Computed values

r2SCAN meta-GGA gives intermetallic Y3CuGa3Sn2 in P-62m, #189 a density of states at the Fermi energy of 0.34 per eV per atom.
r2SCAN meta-GGA predicts that CaMgSn5 in Cmmm has a volume per atom of 27.9 Å³/atom.